Calculated properties

Task: estimate the r2SCAN + spin-orbit coupling result for Hg3SnTe2F6 in C2/m.
Answer: valence spin splitting 0.00 meV, valence spin splitting coefficient α 0.00 eV Å, conduction spin splitting 0.00 meV and conduction spin splitting coefficient α 0.00 eV Å

Task: estimate the r2SCAN + spin-orbit coupling result for tetragonal Cu2BeSiTe4 in I-42m, no. 121.
Answer: valence spin splitting 0.00 meV, valence spin splitting coefficient α 0.06 eV Å, conduction spin splitting 4 meV and conduction spin splitting coefficient α 0.24 eV Å

Q: What does r2SCAN + spin-orbit coupling give for trigonal KBiCdCl6 (potassium bismuth cadmium chloride) in P-31c, no. 163?
A: The valence spin splitting is 0.00 meV, the valence spin splitting coefficient α is 0.00 eV Å, the conduction spin splitting is 0.00 meV and the conduction spin splitting coefficient α is 0.00 eV Å.

Q: What does r2SCAN + spin-orbit coupling give for tetragonal BaPbCd2F8 (barium lead cadmium fluoride) in I-4m2, no. 119?
A: The valence spin splitting is 1 meV and the conduction spin splitting is 0.00 meV.

Q: What does r2SCAN + spin-orbit coupling give for orthorhombic NaSrAlF6 (sodium strontium aluminum fluoride) in Pna21, no. 33?
A: The valence spin splitting is 0.00 meV and the conduction spin splitting is 0.00 meV.

Q: What does r2SCAN + spin-orbit coupling give for rhombohedral K2Zn(SeO3)2 in R-3m, no. 166?
A: The valence spin splitting is 0.00 meV, the valence spin splitting coefficient α is 0.00 eV Å, the conduction spin splitting is 0.00 meV and the conduction spin splitting coefficient α is 0.00 eV Å.

Task: estimate the r2SCAN + spin-orbit coupling result for monoclinic SiTeI in C2/m, no. 12.
Answer: valence spin splitting 0.00 meV, valence spin splitting coefficient α 0.00 eV Å, conduction spin splitting 0.00 meV and conduction spin splitting coefficient α 0.00 eV Å

Task: estimate the r2SCAN + spin-orbit coupling result for monoclinic LiVMoO6 (lithium vanadium molybdenum oxide) in Cm, no. 8.
Answer: valence spin splitting 0.00 meV and conduction spin splitting 61 meV

Q: What does r2SCAN + spin-orbit coupling give for cubic Cs2BaHgF6 (cesium barium mercury fluoride) in Fm-3m, no. 225?
A: The valence spin splitting is 0.00 meV, the valence spin splitting coefficient α is 0.00 eV Å, the conduction spin splitting is 0.00 meV and the conduction spin splitting coefficient α is 0.00 eV Å.

Q: What does r2SCAN + spin-orbit coupling give for triclinic Ba8Ga10O5(BO3)12 in P-1, no. 2?
A: The valence spin splitting is 0.00 meV, the valence spin splitting coefficient α is 0.00 eV Å, the conduction spin splitting is 0.00 meV and the conduction spin splitting coefficient α is 0.00 eV Å.

Task: estimate the r2SCAN + spin-orbit coupling result for Ba7Zr(BO3)6 in R-3.
Answer: valence spin splitting 0.00 meV, valence spin splitting coefficient α 0.00 eV Å, conduction spin splitting 0.00 meV and conduction spin splitting coefficient α 0.00 eV Å

Task: estimate the r2SCAN + spin-orbit coupling result for trigonal Ba2Mg12Ge7 (barium magnesium germanide) in P-3, no. 147.
Answer: valence spin splitting 0.00 meV, valence spin splitting coefficient α 0.00 eV Å, conduction spin splitting 0.00 meV and conduction spin splitting coefficient α 0.00 eV Å